ωB97M-V//ωB97X-D3(BJ) gives the process e⁻ + AlH(OH)2 → AlH(OH)⁻ + OH (DEA, gas phase) (remark: not checked against measurements) a thermochemical threshold at 0 K of 4.46 eV.

ωB97M-V//ωB97X-D3(BJ) gives the gas-phase dissociative ionization e⁻ + Ni(CO)3(PF3) → Ni(CO)3 + PF3⁺ + 2 e⁻ (remark: not checked against measurements) a thermochemical threshold at 0 K of 12.47 eV.

r2SCAN-D4//ωB97X-D3(BJ) gives the process e⁻ + BH(NH2) → BH⁻ + NH2 (DEA, gas phase) (remark: not checked against measurements) a thermochemical threshold at 0 K of 4.89 eV.

PBE0-D3(BJ)//ωB97X-D3(BJ) gives the CrO(OH)⁻ + O dissociation channel of electron attachment to an isolated CrO2(OH) molecule (remark: not checked against measurements) a thermochemical threshold at 0 K of 3.21 eV.

ωB97M-V//ωB97X-D3(BJ) predicts that the dissociative (e,2e) reaction of gas-phase IrS3 leading to atomic S and rearranged IrS2⁺ (remark: not checked against measurements; unsure, as CCSD(T) disagrees; spin-contaminated; a ground state's spin is unsure) has a thermochemical threshold at 0 K of 12.14 eV.

r2SCAN-D4//ωB97X-D3(BJ) predicts that electron-impact ion-pair formation from gas-phase VOBr3 giving VOBr2⁺ and Br⁻ (remark: not checked against measurements) has a thermochemical threshold at 0 K of 9.02 eV.

B2GP-PLYP-D3(BJ)//ωB97X-D3(BJ) gives the gas-phase dissociative ionization e⁻ + SiCpCl3 → SiCl3⁺ + Cp + 2 e⁻ (remark: not checked against measurements) a thermochemical threshold at 0 K of 11.07 eV.

ωB97M-V//ωB97X-D3(BJ) gives the gas-phase dissociative ionization e⁻ + Ir(MeCp)(cod) → Ir(MeCp) + cod⁺ + 2 e⁻ (cod: 1,5-cyclooctadiene) (remark: not checked against measurements) a thermochemical threshold at 0 K of 13.75 eV.